MgMn$_2$B$_2$O$_6$ (R$\bar{3}$, no. 148) by r2SCAN+U => root mean square atomic displacement (O, ∥ c, 298 K) 0.099 Å, root mean square atomic displacement (O, ⊥ c, 298 K) 0.075 Å